Computed values

With GGA-PBEsol, we obtain for TiTaAlC in P-6m2 (remark: doubtful: it includes the strain energy of another functional's geometry) an energy relative to the P-3m1 order with 0% unlike pairs of 4.433 meV/atom. With vdW-DF-cx, we obtain for HfVAlC in P-3m1, #164 (P-3m1 ordering, 25% unlike pairs) (remark: doubtful: it includes the strain energy of another functional's geometry) an energy relative to the P-3m1 order with 0% unlike pairs of 7.626 meV/atom. With PET-OMAD-S (machine-learned potential), we obtain for HfTaAlC in P-6m2, #187 an energy relative to the P-3m1 order with 0% unlike pairs of -13.25 meV/atom.